* cubic PdRb₂H₆ (Fm-3m): HSE06 lattice constant a 8.580 Å, density 2.980 g/cm³, mean distance to the nearest neighbour 1.947 Å